{"formula": "monoclinic Ru3Zn2Ge", "sg": "P2/m", "xc": "r2SCAN+SOC", "density of electronic states g(E) within roughly 0.4 eV on either side of the Fermi level [states/eV per atom]": 0.982}
{"formula": "TaVPt2", "sg": "P4/mmm", "xc": "DFT (PBEsol)", "density of electronic states g(E) within roughly 0.4 eV on either side of the Fermi level [states/eV per atom]": 0.738, "maximum phonon frequency at Γ (simulation cell) [1/cm]": 258.5, "energy of mixing ΔE_mix (reference states: VPt and TaPt, both in space group P4/mmm) [meV atom⁻¹]": -8.166}
{"formula": "TiPd3", "sg": "I4/mmm", "xc": "r2SCAN meta-GGA", "density of electronic states g(E) within roughly 0.4 eV on either side of the Fermi level [states/eV per atom]": 0.574}
{"formula": "Ta2NbV3Mn6", "sg": "Cmmm", "case": "+3% biaxial strain in the (010) plane, other dimensions held", "xc": "mBEEF", "density of electronic states g(E) within roughly 0.4 eV on either side of the Fermi level [states/eV per atom]": 0.374}